Relaxed structures from a DFT study of these cases:
- N on Si's site with added H near the interface of pseudomorphic Si0.75Ge0.25 on Si(001)
- N on Si's site near the interface of pseudomorphic Si0.75Ge0.25 on Si(001)

They can include metastable forms and reference structures, such as a clean host or a free molecule. Learned potentials proposed many of the starting structures, and made any amorphous part.

A periodic cell (Ge30HNSi209, charge -1, net moment 1 μB), relaxed in r2SCAN:
241
Lattice="12.174 0 0 0 12.174 0 0 0 32.9198" pbc="T T T"
Si 7.92 0.591 0.696
Si 11.567 1.845 0.7
Si 3.042 3.024 0.716
Si 6.685 4.278 0.695
Ge 10.347 5.465 0.722
Si 1.833 6.677 0.712
Si 5.476 7.917 0.71
Ge 9.126 9.127 0.719
Ge 0.632 10.302 0.698
Si 4.274 11.557 0.722
Ge 0.021 0.016 2.099
Si 3.667 1.206 2.09
Ge 7.317 2.434 2.094
Si 10.973 3.62 2.116
Si 2.414 4.842 2.067
Si 6.115 6.098 2.062
Si 9.759 7.3 2.128
Si 1.239 8.471 2.115
Si 4.871 9.727 2.094
Si 8.485 10.968 2.098
Ge 4.261 5.478 3.445
Si 7.923 6.691 3.448
Si 1.876 0.593 3.48
Si 5.481 1.778 3.474
Si 9.172 3.01 3.494
Si 0.613 4.259 3.467
Si 11.593 7.878 3.486
Si 3.056 9.117 3.472
Si 6.689 10.331 3.474
Ge 10.32 11.55 3.513
Si 3.63 7.299 4.849
Si 7.317 8.492 4.809
Si 10.993 9.689 4.846
Si 2.488 10.952 4.834
Si 9.732 1.221 4.915
Ge 1.226 2.421 4.878
Ge 4.885 3.608 4.887
Ge 8.548 4.861 4.87
Si 0.018 6.058 4.867
Si 6.107 12.154 4.853
Si 1.844 6.652 6.231
Ge 5.498 7.853 6.219
Ge 9.162 9.046 6.226
Ge 0.65 10.336 6.236
Si 4.286 11.582 6.216
Si 7.902 0.602 6.251
Si 11.555 1.808 6.282
Si 3.05 3.023 6.296
Si 6.724 4.226 6.278
Si 10.402 5.442 6.271
Si 0.036 0.006 7.64
Si 3.688 1.197 7.628
Si 7.322 2.412 7.639
Si 2.456 4.852 7.638
Si 6.1 6.024 7.645
Si 1.239 8.46 7.597
Ge 4.901 9.747 7.619
Ge 8.551 10.927 7.645
Si 10.981 3.63 7.662
Si 9.755 7.218 7.657
Si 1.871 0.597 8.996
Si 5.5 1.822 9.003
Si 9.146 3.005 9.015
Si 0.649 4.236 9.021
Si 4.287 5.405 9.014
Si 7.924 6.616 8.999
Ge 11.607 7.871 9.04
Ge 3.032 9.091 9.024
Si 6.72 10.288 9.042
Si 10.416 11.545 9.007
Si 9.772 1.17 10.352
Si 1.313 2.424 10.368
Si 4.894 3.612 10.417
Si 8.498 4.815 10.381
Si 0.094 6.031 10.44
Ge 3.691 7.218 10.449
Ge 7.306 8.426 10.447
Si 10.991 9.745 10.404
Si 2.406 10.944 10.374
Ge 6.142 12.155 10.385
Ge 11.641 1.756 11.712
Ge 10.347 5.485 11.735
Si 7.995 0.589 11.764
Si 3.089 2.997 11.807
Si 6.717 4.202 11.8
Si 9.171 9.153 11.758
Si 0.637 10.317 11.778
Ge 4.244 11.529 11.762
Si 1.891 6.601 11.887
Si 5.496 7.744 11.911
Si 7.312 2.357 13.115
Ge 11 3.617 13.133
Si 9.735 7.343 13.107
Si 1.27 8.498 13.14
Si 8.554 10.948 13.147
Si 3.729 1.191 13.169
Ge 4.904 9.667 13.189
Si 0.054 12.125 13.169
Si 2.551 4.774 13.288
Si 6.055 5.891 13.338
Si 9.133 3.007 14.446
Si 1.891 0.581 14.497
Si 0.641 4.247 14.521
Si 7.938 6.737 14.475
Ge 11.565 7.946 14.512
Si 6.747 10.35 14.544
Si 10.376 11.56 14.509
Ge 5.474 1.994 14.587
Si 3.041 9.095 14.563
Si 4.282 5.254 14.911
Si 8.798 4.949 15.649
Si 6.086 0.028 15.815
Ge 9.753 1.235 15.906
Ge 1.33 2.45 15.903
Ge 0.037 6.081 15.931
Si 3.656 7.29 15.94
Si 7.318 8.517 15.899
Si 10.956 9.78 15.916
Si 2.453 10.953 15.9
H 7.188 4.556 16.249
N 4.481 4.231 16.424
Si 7.846 0.631 17.244
Si 3.172 3.299 17.227
Si 4.286 11.622 17.227
Si 11.612 1.869 17.29
Si 6.034 4.261 17.286
Si 10.338 5.489 17.293
Si 1.85 6.759 17.338
Si 5.467 7.975 17.269
Si 9.122 9.162 17.262
Si 0.61 10.394 17.265
Si 3.684 1.337 18.532
Si 7.13 2.486 18.532
Si 12.169 0.037 18.635
Si 10.917 3.664 18.644
Si 9.708 7.332 18.628
Si 4.854 9.807 18.619
Si 8.493 10.997 18.618
Si 2.378 4.93 18.701
Si 5.996 6.155 18.662
Si 1.192 8.582 18.65
Si 1.844 0.697 19.928
Si 9.011 3.09 19.906
Si 5.438 1.841 20.011
Si 0.547 4.299 20.025
Si 7.875 6.712 19.98
Si 11.533 7.949 19.994
Si 3.032 9.187 19.992
Si 6.678 10.381 19.992
Si 10.322 11.603 19.977
Si 4.203 5.543 20.05
Si 9.671 1.269 21.299
Si 1.193 2.468 21.348
Si 8.483 4.891 21.337
Si 7.276 8.546 21.344
Si 10.925 9.78 21.348
Si 2.43 11.033 21.322
Si 6.062 0.022 21.364
Si 4.839 3.686 21.362
Si 12.136 6.134 21.371
Si 3.61 7.372 21.39
Si 7.89 0.637 22.71
Si 11.515 1.859 22.678
Si 3.014 3.076 22.721
Si 6.669 4.285 22.718
Si 10.309 5.503 22.71
Si 1.789 6.741 22.735
Si 5.458 7.949 22.726
Si 9.104 9.156 22.711
Si 0.594 10.399 22.686
Si 4.238 11.597 22.722
Si 12.136 0.037 24.055
Si 3.629 1.249 24.08
Si 7.284 2.459 24.078
Si 10.933 3.676 24.067
Si 2.41 4.903 24.081
Si 6.066 6.113 24.079
Si 9.71 7.329 24.075
Si 1.189 8.574 24.075
Si 4.848 9.771 24.085
Si 8.499 10.983 24.075
Si 1.795 0.635 25.427
Si 5.46 1.847 25.44
Si 9.114 3.061 25.437
Si 0.586 4.283 25.436
Si 4.242 5.5 25.439
Si 7.893 6.716 25.443
Si 11.541 7.942 25.435
Si 3.022 9.156 25.44
Si 6.677 10.374 25.442
Si 10.328 11.586 25.436
Si 6.07 0.022 26.806
Si 9.725 1.236 26.804
Si 1.2 2.457 26.8
Si 4.855 3.672 26.802
Si 8.506 4.885 26.802
Si 12.157 6.11 26.797
Si 3.634 7.326 26.799
Si 7.289 8.543 26.802
Si 10.937 9.761 26.803
Si 2.413 10.983 26.796
Si 7.899 0.622 28.166
Si 11.555 1.84 28.168
Si 3.033 3.056 28.163
Si 6.682 4.27 28.166
Si 10.335 5.489 28.163
Si 1.814 6.709 28.162
Si 5.465 7.924 28.16
Si 9.116 9.146 28.168
Si 0.597 10.36 28.162
Si 4.243 11.581 28.164
Si 12.17 0.011 29.527
Si 3.644 1.232 29.532
Si 7.292 2.443 29.532
Si 10.949 3.664 29.534
Si 2.428 4.882 29.525
Si 6.072 6.095 29.525
Si 9.726 7.312 29.523
Si 1.212 8.534 29.526
Si 4.862 9.748 29.52
Si 8.512 10.971 29.532
Si 1.824 0.611 30.895
Si 5.471 1.829 30.902
Si 9.122 3.043 30.893
Si 0.612 4.266 30.892
Si 4.252 5.482 30.897
Si 7.899 6.699 30.884
Si 11.559 7.91 30.879
Si 3.048 9.128 30.889
Si 6.685 10.353 30.889
Si 10.347 11.575 30.887
Si 8.496 4.867 32.242
Si 0.018 6.096 32.249
Si 7.277 8.517 32.244
Si 10.954 9.735 32.225
Si 2.473 10.96 32.245
Si 9.742 1.218 32.263
Si 1.219 2.437 32.259
Si 4.857 3.654 32.267
Si 3.65 7.305 32.268
Si 6.087 12.172 32.264

A periodic cell (Ge30HNSi209), relaxed in r2SCAN:
241
Lattice="12.174 0 0 0 12.174 0 0 0 32.9198" pbc="T T T"
Si 7.912 0.607 0.691
Si 11.562 1.863 0.699
Si 3.035 3.041 0.716
Si 6.678 4.295 0.695
Ge 10.342 5.485 0.72
Si 1.827 6.692 0.716
Si 5.466 7.934 0.713
Ge 9.119 9.143 0.719
Ge 0.627 10.316 0.696
Si 4.265 11.573 0.718
Ge 0.009 0.035 2.093
Si 3.655 1.226 2.086
Ge 7.308 2.454 2.087
Si 10.969 3.647 2.113
Si 2.405 4.861 2.071
Si 6.102 6.119 2.064
Si 9.747 7.32 2.128
Si 1.226 8.49 2.117
Si 4.849 9.75 2.094
Si 8.469 10.989 2.093
Ge 4.243 5.517 3.449
Si 7.905 6.729 3.447
Si 1.856 0.63 3.474
Si 5.463 1.819 3.465
Si 9.159 3.05 3.481
Si 0.599 4.296 3.474
Si 11.574 7.913 3.488
Si 3.03 9.156 3.479
Si 6.661 10.374 3.465
Ge 10.299 11.586 3.503
Si 6.08 0.028 4.844
Si 7.282 8.541 4.796
Si 10.962 9.732 4.84
Si 2.452 11 4.838
Si 9.717 1.268 4.898
Ge 1.203 2.454 4.881
Ge 4.863 3.647 4.885
Ge 8.528 4.898 4.861
Si 0.001 6.102 4.874
Si 3.605 7.342 4.855
Si 7.879 0.677 6.224
Si 1.816 6.722 6.248
Ge 5.471 7.916 6.22
Ge 9.115 9.114 6.209
Ge 0.599 10.405 6.24
Si 4.251 11.649 6.206
Si 11.525 1.851 6.285
Si 3.022 3.078 6.293
Si 6.7 4.282 6.271
Si 10.373 5.489 6.264
Si 3.646 1.256 7.632
Si 7.293 2.471 7.631
Si 2.419 4.907 7.635
Si 6.073 6.082 7.635
Si 9.699 7.28 7.617
Si 1.201 8.55 7.605
Ge 4.874 9.828 7.607
Ge 8.531 11.022 7.615
Si 12.15 0.061 7.676
Si 10.947 3.674 7.655
Si 1.823 0.667 9.008
Si 5.465 1.894 8.993
Si 9.11 3.06 9.016
Si 0.603 4.297 9.014
Si 4.251 5.483 8.997
Si 7.893 6.678 8.991
Ge 11.522 7.966 8.99
Ge 3.002 9.22 9.023
Si 6.705 10.416 8.998
Si 10.337 11.623 9.062
Ge 6.107 0.076 10.398
Si 9.681 1.26 10.426
Si 1.243 2.482 10.381
Si 4.853 3.683 10.397
Si 8.471 4.866 10.379
Si 12.154 6.125 10.356
Ge 3.644 7.324 10.392
Ge 7.32 8.568 10.351
Si 10.935 9.798 10.424
Si 2.39 11.062 10.431
Ge 10.313 5.532 11.75
Si 1.754 6.754 11.73
Si 5.494 7.974 11.741
Ge 11.575 1.826 11.76
Si 3.033 3.108 11.783
Si 6.663 4.297 11.78
Si 9.123 9.188 11.795
Si 0.593 10.386 11.776
Ge 4.24 11.697 11.842
Si 7.882 0.691 11.87
Si 2.37 4.961 13.064
Si 6.087 6.175 13.08
Si 1.212 8.563 13.12
Ge 10.965 3.682 13.195
Si 9.671 7.347 13.159
Ge 4.869 9.768 13.185
Si 8.516 11 13.174
Si 0 12.166 13.175
Si 3.626 1.373 13.276
Si 7.245 2.535 13.254
Si 4.179 5.694 14.323
Si 1.817 0.603 14.533
Si 0.672 4.279 14.524
Si 7.867 6.687 14.531
Ge 11.54 7.946 14.511
Si 2.996 9.162 14.535
Si 10.356 11.562 14.53
Si 9.109 3.079 14.553
Si 6.727 10.358 14.562
Ge 5.448 1.933 14.846
H 4.553 4.513 15.12
Ge 9.786 1.236 15.927
Ge 1.421 2.485 15.927
Si 8.335 4.81 15.913
Ge 12.127 6.05 15.928
Si 3.607 7.348 15.868
Si 7.295 8.507 15.91
Si 10.944 9.765 15.927
Si 2.437 10.971 15.907
Si 6.125 12.118 15.993
N 5.077 3.092 16.447
Si 3.463 2.968 17.226
Si 6.448 3.974 17.206
Si 5.459 7.852 17.245
Si 7.953 0.556 17.335
Si 11.68 1.845 17.299
Si 10.225 5.403 17.276
Si 1.85 6.655 17.276
Si 9.13 9.091 17.275
Si 0.621 10.333 17.272
Si 4.276 11.493 17.303
Si 6.03 5.948 18.538
Si 10.971 3.628 18.642
Si 2.57 4.793 18.551
Si 9.728 7.256 18.628
Si 1.23 8.486 18.629
Si 4.875 9.659 18.646
Si 0.028 12.153 18.645
Si 3.7 1.142 18.677
Si 7.331 2.371 18.68
Si 8.542 10.895 18.666
Si 0.687 4.216 19.924
Si 7.877 6.602 19.927
Si 1.846 0.573 20.013
Si 5.512 1.756 20.043
Si 9.162 3 20.014
Si 4.275 5.452 20.015
Si 11.573 7.866 19.979
Si 3.045 9.089 20.009
Si 6.699 10.291 20.005
Si 10.373 11.526 20.004
Si 1.234 2.411 21.347
Si 8.531 4.832 21.346
Si 0.05 6.036 21.316
Si 7.297 8.438 21.327
Si 9.756 1.171 21.371
Si 4.887 3.611 21.363
Si 3.66 7.271 21.373
Si 10.975 9.691 21.353
Si 2.45 10.918 21.37
Si 6.108 12.109 21.392
Si 7.933 0.562 22.735
Si 11.584 1.799 22.716
Si 3.055 3.015 22.72
Si 6.712 4.225 22.721
Si 10.379 5.441 22.684
Si 1.834 6.662 22.723
Si 5.488 7.876 22.725
Si 9.133 9.073 22.692
Si 0.618 10.31 22.723
Si 4.27 11.525 22.738
Si 3.659 1.189 24.084
Si 7.317 2.398 24.084
Si 10.966 3.625 24.072
Si 2.444 4.84 24.084
Si 6.1 6.051 24.084
Si 9.764 7.263 24.062
Si 1.227 8.489 24.086
Si 4.882 9.701 24.092
Si 8.536 10.902 24.077
Si 0.013 12.145 24.079
Si 1.833 0.586 25.446
Si 5.486 1.801 25.443
Si 9.141 3.018 25.44
Si 0.613 4.239 25.442
Si 4.27 5.452 25.444
Si 7.933 6.666 25.433
Si 11.571 7.888 25.442
Si 3.052 9.102 25.448
Si 6.707 10.318 25.447
Si 10.357 11.534 25.439
Si 9.746 1.192 26.802
Si 1.222 2.416 26.806
Si 4.876 3.628 26.806
Si 8.529 4.844 26.804
Si 0.005 6.065 26.807
Si 3.66 7.28 26.806
Si 7.321 8.493 26.801
Si 10.967 9.716 26.807
Si 2.444 10.935 26.805
Si 6.094 12.15 26.805
Si 7.915 0.595 28.166
Si 11.569 1.812 28.168
Si 3.048 3.03 28.167
Si 6.698 4.244 28.168
Si 10.35 5.46 28.168
Si 1.831 6.682 28.167
Si 5.488 7.893 28.16
Si 9.137 9.118 28.169
Si 0.617 10.334 28.167
Si 4.265 11.551 28.169
Si 3.656 1.208 29.532
Si 7.303 2.421 29.532
Si 10.959 3.64 29.537
Si 2.44 4.86 29.529
Si 6.084 6.072 29.529
Si 9.739 7.289 29.527
Si 1.226 8.512 29.53
Si 4.879 9.722 29.521
Si 8.525 10.948 29.531
Si 0.008 12.163 29.528
Si 1.829 0.606 30.895
Si 5.475 1.824 30.902
Si 9.125 3.037 30.895
Si 0.616 4.26 30.893
Si 4.257 5.476 30.9
Si 7.905 6.694 30.887
Si 11.566 7.905 30.88
Si 3.057 9.121 30.89
Si 6.694 10.346 30.89
Si 10.353 11.57 30.888
Si 8.497 4.867 32.243
Si 0.02 6.096 32.25
Si 7.276 8.515 32.247
Si 10.954 9.734 32.225
Si 2.473 10.959 32.242
Si 9.743 1.218 32.263
Si 1.22 2.436 32.258
Si 4.858 3.653 32.267
Si 3.65 7.303 32.271
Si 6.086 12.17 32.261

A periodic cell (Ge30HNSi209), relaxed in r2SCAN:
241
Lattice="12.174 0 0 0 12.174 0 0 0 32.9198" pbc="T T T"
Si 7.91 0.599 0.692
Si 11.558 1.853 0.698
Si 3.033 3.033 0.717
Si 6.675 4.287 0.694
Ge 10.337 5.473 0.721
Si 1.823 6.685 0.715
Si 5.463 7.927 0.711
Ge 9.116 9.134 0.718
Ge 0.624 10.309 0.695
Si 4.264 11.566 0.719
Ge 0 0.022 2.095
Si 3.646 1.212 2.088
Ge 7.295 2.44 2.088
Si 10.952 3.628 2.115
Si 2.393 4.849 2.07
Si 6.091 6.107 2.061
Si 9.736 7.306 2.125
Si 1.216 8.479 2.115
Si 4.842 9.738 2.095
Si 8.46 10.975 2.093
Ge 4.233 5.496 3.447
Si 7.893 6.708 3.445
Si 1.848 0.606 3.478
Si 5.454 1.794 3.471
Si 9.143 3.021 3.488
Si 0.585 4.271 3.469
Si 11.563 7.891 3.484
Si 3.021 9.136 3.476
Si 6.655 10.35 3.468
Ge 10.291 11.563 3.505
Si 7.271 8.512 4.801
Si 10.949 9.702 4.84
Si 2.438 10.969 4.842
Si 9.691 1.23 4.908
Ge 1.184 2.428 4.88
Ge 4.844 3.621 4.884
Ge 8.503 4.871 4.859
Si 12.152 6.071 4.866
Si 3.588 7.317 4.851
Si 6.064 12.169 4.851
Si 7.857 0.621 6.247
Si 1.796 6.678 6.233
Ge 5.454 7.881 6.218
Ge 9.107 9.076 6.215
Ge 0.586 10.361 6.243
Si 4.236 11.606 6.216
Si 11.504 1.816 6.28
Si 3.003 3.044 6.293
Si 6.679 4.245 6.272
Si 10.348 5.459 6.258
Si 3.62 1.215 7.629
Si 7.266 2.428 7.632
Si 10.914 3.641 7.642
Si 2.396 4.872 7.633
Si 6.045 6.045 7.634
Si 9.684 7.242 7.627
Si 1.178 8.488 7.6
Ge 4.853 9.778 7.621
Ge 8.495 10.951 7.649
Si 12.119 0.018 7.663
Si 1.79 0.612 8.991
Si 5.439 1.841 8.993
Si 9.084 3.023 9.01
Si 0.567 4.261 8.996
Si 4.227 5.436 9.001
Si 7.864 6.644 8.986
Ge 11.515 7.907 9.008
Ge 2.979 9.128 9.018
Si 6.669 10.321 9.052
Si 10.317 11.576 9.063
Si 1.187 2.437 10.34
Ge 6.077 0.018 10.4
Si 9.651 1.219 10.415
Si 4.822 3.631 10.392
Si 8.444 4.84 10.357
Si 12.154 6.066 10.386
Ge 3.631 7.253 10.433
Ge 7.254 8.451 10.44
Si 10.906 9.745 10.424
Si 2.336 10.972 10.381
Si 2.972 3.032 11.73
Ge 10.271 5.511 11.735
Ge 11.539 1.789 11.752
Si 6.646 4.262 11.757
Si 1.766 6.658 11.788
Si 9.09 9.156 11.8
Si 0.57 10.315 11.774
Ge 4.185 11.547 11.77
Si 7.854 0.662 11.866
Si 5.442 7.791 11.893
Si 3.514 1.216 13.116
Si 2.374 4.828 13.125
Si 1.215 8.498 13.133
Si 12.128 12.108 13.15
Si 7.196 2.522 13.222
Ge 10.881 3.654 13.167
Si 9.652 7.33 13.155
Ge 4.851 9.694 13.204
Si 8.479 10.98 13.168
Si 6.006 5.934 13.289
Si 1.772 0.509 14.501
Si 0.581 4.225 14.498
Ge 11.527 7.929 14.515
Si 10.312 11.553 14.521
Ge 5.212 2.014 14.588
Si 9.039 3.099 14.564
Si 4.156 5.102 14.637
Si 7.861 6.711 14.555
Si 3.029 8.991 14.564
Si 6.673 10.442 14.567
N 4.212 3.507 15.47
Si 6.018 0.113 15.945
Ge 9.698 1.233 15.904
Ge 1.186 2.378 15.877
Si 8.586 4.944 15.943
Ge 0.056 6.068 15.921
Si 3.706 7.127 15.907
Si 7.291 8.576 15.907
Si 10.938 9.771 15.919
Si 2.44 10.878 15.886
H 5.773 3.943 16.64
Si 3.2 3.111 16.908
Si 7.872 0.63 17.31
Si 11.543 1.826 17.305
Si 10.394 5.494 17.311
Si 1.886 6.712 17.303
Si 5.497 7.894 17.263
Si 9.129 9.142 17.277
Si 0.609 10.355 17.265
Si 4.243 11.545 17.266
Si 6.928 4.345 17.46
Si 3.735 1.325 18.478
Si 2.571 4.83 18.51
Si 0.026 0.011 18.634
Si 9.775 7.331 18.648
Si 1.245 8.543 18.635
Si 4.885 9.728 18.622
Si 8.527 10.969 18.64
Si 7.409 2.448 18.723
Si 11.001 3.663 18.659
Si 6.171 6.156 18.708
Si 1.9 0.689 19.905
Si 0.722 4.251 19.927
Si 5.51 1.851 19.97
Si 4.31 5.486 19.976
Si 11.606 7.928 19.999
Si 3.068 9.15 19.995
Si 6.709 10.35 19.997
Si 10.373 11.574 19.997
Si 9.219 3.046 20.067
Si 7.981 6.746 20.054
Si 6.105 0.019 21.339
Si 1.267 2.449 21.336
Si 4.905 3.666 21.35
Si 0.071 6.078 21.313
Si 3.678 7.31 21.342
Si 2.482 11.019 21.304
Si 9.797 1.209 21.395
Si 8.569 4.887 21.383
Si 7.343 8.559 21.393
Si 10.989 9.753 21.36
Si 7.936 0.617 22.714
Si 11.626 1.834 22.725
Si 3.079 3.059 22.712
Si 6.728 4.27 22.721
Si 10.416 5.485 22.706
Si 1.86 6.708 22.71
Si 5.502 7.92 22.716
Si 9.171 9.158 22.74
Si 0.655 10.39 22.687
Si 4.288 11.586 22.708
Si 0.042 0.012 24.087
Si 3.679 1.232 24.078
Si 7.331 2.441 24.08
Si 10.997 3.66 24.079
Si 2.462 4.881 24.076
Si 6.112 6.096 24.08
Si 9.784 7.311 24.072
Si 1.249 8.55 24.055
Si 4.889 9.752 24.07
Si 8.548 10.977 24.093
Si 1.859 0.622 25.449
Si 5.503 1.834 25.442
Si 9.16 3.051 25.436
Si 0.639 4.274 25.445
Si 4.285 5.487 25.441
Si 7.948 6.7 25.431
Si 11.6 7.936 25.432
Si 3.065 9.144 25.434
Si 6.714 10.355 25.439
Si 10.378 11.586 25.445
Si 6.101 0.004 26.804
Si 9.761 1.232 26.81
Si 1.239 2.447 26.809
Si 4.887 3.658 26.803
Si 8.54 4.873 26.8
Si 0.022 6.104 26.799
Si 3.668 7.314 26.796
Si 7.327 8.525 26.795
Si 10.976 9.752 26.802
Si 2.456 10.965 26.806
Si 7.926 0.615 28.164
Si 11.585 1.84 28.173
Si 3.063 3.053 28.17
Si 6.71 4.264 28.165
Si 10.364 5.486 28.16
Si 1.844 6.707 28.165
Si 5.496 7.915 28.155
Si 9.146 9.14 28.162
Si 0.626 10.358 28.165
Si 4.276 11.571 28.171
Si 0.013 0.007 29.528
Si 3.661 1.224 29.534
Si 7.307 2.436 29.53
Si 10.966 3.663 29.536
Si 2.445 4.879 29.528
Si 6.087 6.088 29.524
Si 9.741 7.307 29.522
Si 1.228 8.53 29.528
Si 4.883 9.736 29.521
Si 8.529 10.963 29.528
Si 1.833 0.614 30.896
Si 5.481 1.83 30.903
Si 9.131 3.045 30.891
Si 0.622 4.27 30.894
Si 4.262 5.484 30.899
Si 7.908 6.7 30.883
Si 11.568 7.912 30.878
Si 3.06 9.129 30.889
Si 6.698 10.352 30.888
Si 10.357 11.576 30.886
Si 8.492 4.868 32.24
Si 7.273 8.516 32.245
Si 10.95 9.737 32.224
Si 2.471 10.961 32.243
Si 9.74 1.22 32.261
Si 1.217 2.439 32.259
Si 4.854 3.654 32.267
Si 0.015 6.099 32.251
Si 3.646 7.305 32.269
Si 6.085 12.171 32.261
